Calculated properties

intermetallic V$_2$CuGa in P4/mmm was studied in PET-OMat-S (machine-learned potential), where its stiffness matrix element C44 equals 111.7 GPa and its Poisson's ratio (Voigt–Reuss–Hill average) equals 0.309.